1. Cs2Na3LiAsP (Pm): SG4 energy of formation -0.30 eV/atom